Simulation summary

CdHg4SeS2Te2 (Cm); HSE06; energy of mixing from CdHg4Se3Te2 and CdHg4S3Te2 in the Cm structure: -0.718 meV/atom